Computed values

rev-vdW-DF2 predicts that the band of the O-H stretch of hydrogen-bonded OH bonded to Si (the higher in wavenumber of 2 such; one mode per cell) at the reacting site after the step O-Hf(C5H5)(NMe2)2* → O-HfH(C5H5)(NMe2)* + MeN=CH2 (earlier: HfCp(NMe2)3 binds at O-H and loses NMe2 as HNMe2) on α-cristobalite SiO2(101) surface with 4.9 single silanol groups per nm² (in-plane cell area of 1.6 nm²) (remark: not checked against measurements; the product may have lower forms) has an I_IR per cell (E ⊥ surface) of 240 km/mol.